Calculated properties

| crystal | case | theory | remark | initial-state In 1s core-level shift (CLS) from the mean In binding energy in the defect-free film [eV] | In 1s BE shift (initial state only, same atom, defective minus pristine) [eV] |
|---|---|---|---|---|---|
| amorphous InGaZnO4 of low density (5.24 g/cm³) | In atom (bonded to 6 O; 3.60 Å from the defect) at interstitial H (charge -1; as H on metal; nearest metals Ga at 1.6 Å, Zn at 1.8 Å, Ga at 3.0 Å, Zn at 3.2 Å and Ga at 3.3 Å) | r2SCAN meta-GGA | not checked against measurements; a learned potential made the glass; usually not the lowest form at this charge; without the cell's charged background, about 0.2 eV higher per unit of positive charge; with the core hole its sign may differ | -0.50 | 0.07 |